Calculated properties

formula  symmetry  theory  formation energy [eV per atom]
Fe$_{3}$CoB$_{2}$  Pma2, No. 28  r2SCAN  -0.23